Simulation summary

Formula; System; Theory; Remark; Binding energy offset of the hafnium 4f7/2 photoemission peak from the substrate's own peak [eV]
bare m-HfO2(-111) surface; "surface Hf atom (bonded to 6 O, and to N of the adsorbate; 0.8 Å below the adsorbate-free surface's top heavy atom; one of 2 alike) beside intact adsorbed HfCp(NMe2)3, θ = 0.76 nm⁻²"; PBEsol ΔSCF on r2SCAN+rVV10 geometries; "its lab check passed, but had no case like this; less sure for a transition metal in a compound"; -0.23